| formula | symmetry | case | method | remark | result |
|---|---|---|---|---|---|
| isolated titanium atom on a free-standing hexagonal BN monolayer with a quadruple vacancy, formed by removing one B atom and the three atoms bonded to it | - | - | HSE06+rVV10 on r2SCAN+rVV10 geometries | not checked against measurements; the top is a crossing of two electronic states; leaving the opening costs more | through-plane migration barrier across the sheet from the landing site 0.06 eV |
| InGaZnO<sub>4</sub> in a low-density amorphous state at 4.75 g/cm³ | - | O atom (bonded to 1 In and 2 Zn; 3.92 Å from the defect) at interstitial H (charge -1; as a hydroxyl; nearest metals Zn at 2.3 Å, In at 2.6 Å, In at 2.7 Å, In at 2.8 Å and Ga at 2.9 Å) | r2SCAN | such values missed their lab check; a learned potential made the glass; metals trap two of the electrons, and in HSE06 such forms are almost never as stable as charge +1; includes a lasting rearrangement of the glass | nuclear quadrupole coupling constant C_Q of ¹⁷O 5.73 MHz; η (EFG) 0.52 |
| OH-terminated amorphous SiO<sub>2</sub> (4.1 OH nm⁻²) | - | reaction toluidine → C7H8N* + H* (by N-H scission, opening one of the surface's Si-O bonds; toluidine = p-toluidine), at a gas pressure of 10 Pa, in a 1.45 nm² simulation cell | transition-state theory on rev-vdW-DF2//r2SCAN+rVV10 | this method missed its lab check on sticking probabilities; one patch of a glass that a learned potential made; the product can fall back, so it assumes a further step that takes 1 s; the slab has a lower form; with estimated vibrations | log10 of the net rate per site in s⁻¹ at 150 °C, ignoring competing reactions -11.9; log10 of the net rate per site in s⁻¹ at 250 °C, ignoring competing reactions -12.5; log10 of the net rate per site in s⁻¹ at 350 °C, ignoring competing reactions -13.0; log10 of the net rate per site in s⁻¹ at 450 °C, ignoring competing reactions -13.3 |
| dissociative ionization of gas-phase Hf(O)H<sub>2</sub> by electron impact to give HfH<sub>2</sub>⁺ + O + 2e⁻ | - | - | PBE0-D3(BJ)//ωB97X-D3(BJ) | not checked against measurements | 0 K thermochemical limit for the reaction 14.80 eV |
| Nb<sub>2</sub>O<sub>5</sub> in non-crystalline form | - | one Ne atom, at one cell's limiting aperture, a ring window of 5 Nb and 5 O atoms, centered 2.13 Å from the closest atom of the undeformed glass, nearest contact Ne–O 2.33 Å | r2SCAN+rVV10 | a learned potential made the glass | jump distance 7.4 Å; maximum host-atom displacement between the endpoints of the migration step 0.1 Å; energy barrier for that single jump from its higher-energy side at coarser settings 0.67 eV; single-hop migration barrier from the deeper site (coarser settings) 0.75 eV |
| gas-phase dissociative ionization e⁻ + InMe(OAc) → In(OAc) + CH3⁺ + 2 e⁻ | - | - | CCSD(T)//ωB97X-D3(BJ) | not checked against measurements | 0 K thermochemical limit for the reaction 10.49 eV |
| gas-phase reaction BF2(OH) → BF2 + OH | - | - | a collision-limit estimate on CCSD(T)//PBE0-D3(BJ) | not checked against measurements | log10(k∞,max/s⁻¹) at 200 °C -51.0; log10(k∞,max/s⁻¹) at 300 °C -39.0; log10(k∞,max/s⁻¹) at 400 °C -30.5 |
| GaMe3 adsorbed on TiN(111), with a full layer of O in the places of the next N, and H on one O in three | - | 1.08 intact molecules per nm² | vdW-DF2 | not checked against measurements; an idealized termination | adsorption energy (negative if bound) -0.82 eV |
| Ir(111), with a quarter layer of O in fcc hollows (2×2) | - | C atom (in C10H9Ru; bonded to H, 2 C and Ru; one of 9 alike) of the adsorbed product of the step RuCp2 → C10H9Ru* + H* (RuCp2 dissociates at a C-H bond of a ring), coverage 0.98 per nm² | r2SCAN ΔSCF on r2SCAN+rVV10 geometries | its lab check passed, but had no case like this; the product may have lower forms | E<sub>B</sub>(C 1s) (E<sub>F</sub> = 0, calibrated to one experimental line) 284.29 eV |
| gaseous CrCp2 | - | name: bis(cyclopentadienyl)chromium | ωB97X-D3(BJ) | - | charge on the Cr atom from Hirshfeld population analysis (HPA) 0.36 e; Hirshfeld (stockholder) charge per cyclopentadienyl fragment -0.18 e; spin population (Hirshfeld) of the chromium atom 1.86; Hirshfeld spin population on each cyclopentadienyl ligand 0.07 |
| gas-phase reaction Si(CH3)2(N(CH3)2)2 + cyclo[OSiH2OSiH2OSiH2] → Si(CH3)2(N(CH3)2)(OSiH2OSiH2OSiH2N(CH3)2) | - | second reactant: a molecular model of a siloxane ring of three Si; surface modeled: silica | ωB97M-V//ωB97X-D3(BJ) | not checked against measurements | ΔH of reaction at 298 K -55.4 kJ/mol; reaction Gibbs free energy (T = 100 °C, p = 1 bar) 7.5 kJ/mol; reaction Gibbs free energy (T = 200 °C, p = 1 bar) 24.9 kJ/mol; reaction Gibbs free energy (T = 300 °C, p = 1 bar) 42.2 kJ/mol; reaction Gibbs free energy (T = 400 °C, p = 1 bar) 59.4 kJ/mol |
| Mo(CH<sub>2</sub>CHCH<sub>2</sub>)(CO)<sub>2</sub>* → Mo(CH<sub>2</sub>CHCH<sub>2</sub>)(CO)* + CO* on Mo(110) | - | - | RPBE//rev-vdW-DF2 | this method puts whole depositions too far uphill | reaction energy for separately adsorbed reactants and products -0.15 eV |
| wurtzite GaN | P63mc | N on Ga's site, charge +2, Cs symmetry, local vibrational mode: the 2nd highest of 7 | r2SCAN | - | fraction of the mode's kinetic energy localized on the defect's N atom 0.66; modal KE fraction (N neighbor, 1.30 Å from defect N) 0.20; fractional contribution to the mode kinetic energy from the greater contributor of 2 nitrogen atoms 1.41 Å from the defect's nitrogen 0.04; mode localization by kinetic energy fraction on the more weakly participating of 2 N neighbors 1.41 Å from the defect's N 0.04; inclination to the c axis of the motion of the nitrogen atom in the defect 90 deg |
| near-interfacial V_O in model 2 of an amorphous SiO<sub>2</sub>/InGaZnO<sub>4</sub> bilayer, both layers amorphous | - | 1.2 Å into the amorphous InGaZnO4 from interface 1, total charge +1, reaction: H in the O vacancy → the vacancy + H on a nearby anion | r2SCAN + harmonic transition-state theory | one path at one site in one model; only H's modes are counted; no tunnelling; not checked against measurements | forward H/D kinetic isotope effect at 125 °C 1.8; forward H/D kinetic isotope effect at 400 °C 1.6 |
| Ru (0001), bare | - | tetrakis(dimethylamido)hafnium adsorbed, at a gas pressure of 10 Pa, in a 1.01 nm² simulation cell | transition-state theory on optB88-vdW//r2SCAN+rVV10 | not checked against measurements; crowded by its periodic images | log10 θ<sub>eq</sub> of the intact molecule at 250 °C, neglecting reactions 0.0 |
| dissociation of MnI<sub>3</sub> into MnI<sub>2</sub> and I in the gas phase | - | - | CCSD(T)//ωB97X-D3(BJ) | not checked against measurements | bond dissociation energy D_0 0.67 eV |
| c-boron nitride | - | Cu<sub>i</sub> center, q = -1 | r2SCAN | - | d(Cu–B) to the closest B atom 1.73 Å; Cu–B stretching force constant for the nearest B atom 22.6 eV/Å²; d(Cu–N) to the closest N atom 1.78 Å; Cu–N stretching force constant for the nearest N atom 22.7 eV/Å²; d(Cu–N) for the 2nd–3rd nearest N atoms 1.82 Å; bond-stretching force constant between copper and each of its 2nd to 3rd closest nitrogen atoms 16.6 eV/Å² |
| rhodium silicide | Pnma, orthorhombic | Si<sub>Rh</sub> center | r2SCAN | - | Ω<sub>rel</sub> (supercell size: 192 sites) 2.0 Å3; minimum interatomic distance between the defect atom and Si 2.51 Å; distance of the Si defect atom from the centre of its site 0.20 Å; Bader charge on the Si point-defect atom 0.22 e |
| gaseous In(O)H | - | name: hydridooxoindium | CCSD(T)//ωB97X-D3(BJ) | not checked against measurements | VIE 9.45 eV; adiabatic ionisation energy 9.20 eV; EA_adiab 0.90 eV; anion vertical electron detachment energy (VEDE) 1.87 eV |
| 3C-SiC | F-43m | Ta on C's site, charge +1, Ta relaxed off the site | r2SCAN + T-matrix | not checked against measurements; the defect's scattering is probably a little low; a weak resonance can come from the cell's size | ν<sub>res</sub> for phonon scattering 3.5 THz |
| isolated neutral Mg–Ti atom pair | - | zero of energy at infinitely separated atoms, lowest electronic state obtained | scalar-relativistic MP2 | not checked against measurements | interatomic potential at 0.45 Å 814.4 eV; interatomic potential at 0.5 Å 595.3 eV; interatomic potential at 0.6 Å 342.9 eV; interatomic potential at 0.7 Å 216.7 eV; interatomic potential at 0.8 Å 146.9 eV; interatomic potential at 0.9 Å 102.3 eV |
| LuRe<sub>2</sub> | P6<sub>3</sub>/mmc, hexagonal | r²SCAN geometry | r2SCAN + spin-orbit coupling + Boltzmann transport with a constant mean free path | the same calculation in r2SCAN missed its lab check; the mean Hall coefficient's sign depends on the scattering that is assumed | ordinary R<sub>H</sub> at 295 K (H ∥ a, low-field limit, negative if electron-like) 0.053 ×10⁻¹⁰ m³/C; initial slope dρ_H/dB of the ordinary Hall resistivity at 295 K for B ∥ c (negative if electron-like) 1.51 ×10⁻¹⁰ m³/C; direction-averaged initial slope dρ_H/dB of the ordinary Hall resistivity at 295 K (negative if electron-like) 0.540 ×10⁻¹⁰ m³/C |
| aqueous cleavage of the Si-N bond of Si(NH2)3-NH2 (a cluster model of silicon nitride) by water (helped by NH4⁺) | - | 3 additional explicit water molecules, 1 M etchant, associative mechanism | PBE0-D3(BJ)/SMD//B3LYP-D4 | this method missed its lab check; the change with temperature is unreliable; ωB97M-V's Si-N barriers are far below those from measured etch rates | base-10 logarithm of the per-bond Eyring rate in s⁻¹ at 80 °C and an etchant concentration of 1 mol L⁻¹ 5.8 |
| (2×1)-reconstructed Si<sub>0.5</sub>Ge<sub>0.5</sub>(100) with each dimer atom capped by one H | - | reaction Ge2H6 → GeH3* + GeH3* (opening one of the surface's Si-Ge bonds), cell footprint 1.22 nm² | r2SCAN+rVV10 | this method missed its lab check on barriers; a lower path may exist; one random arrangement of the alloy | activation energy E<sub>a</sub> referenced to the adsorbed state 2.44 eV; ΔE‡ relative to the separated reactants 2.08 eV |